monoclinic Au$_{2}$AgIn (C2/m, #12) / r²SCAN+rVV10 (remark: doubtful: it includes the strain energy of another functional's geometry) / enthalpy of formation: -0.15 eV atom⁻¹
rhombohedral RhPt$_{2}$Al$_{4}$ (R$\bar{3}$m, #166) / HSE06 / enthalpy of formation: -1.23 eV atom⁻¹
Al3GaPAsSb2 (Amm2) / LDA / enthalpy of formation: -0.25 eV atom⁻¹
tetragonal MgGeN$_{2}$ (I$\bar{4}$2d, #122) / WC / enthalpy of formation: -0.78 eV atom⁻¹
rhombohedral Pt$_{3}$SSe$_{5}$ (R3, #146) / PET-OMat-S (machine-learned potential) (remark: doubtful: it includes the strain energy of another functional's geometry) / enthalpy of formation: -0.38 eV atom⁻¹
BeZnS2 (I-42d) / PET-OMAD-S (machine-learned potential) / enthalpy of formation: -0.96 eV atom⁻¹
rhombohedral YAuS$_{2}$ (R$\bar{3}$m, #166) / WC / enthalpy of formation: -1.29 eV atom⁻¹
hexagonal Cu$_{5}$Si (P$\bar{6}$2m, #189) / HSE06 / enthalpy of formation: -0.05 eV atom⁻¹
GeCd2Zn3O6 (R3) / r²SCAN / enthalpy of formation: -1.38 eV atom⁻¹
trigonal In$_{3}$AlPN$_{3}$ (P3m1, #156) / PET-MAD-S 1.6 (machine-learned potential) / enthalpy of formation: -0.31 eV atom⁻¹
cubic TiOsTl$_{2}$ (F$\bar{4}$3m, #216) / RPA@r²SCAN / enthalpy of formation: 0.65 eV atom⁻¹
triclinic Ag$_{2}$HgPbS$_{2}$TeSe (P1, #1) / r²SCAN / enthalpy of formation: -0.18 eV atom⁻¹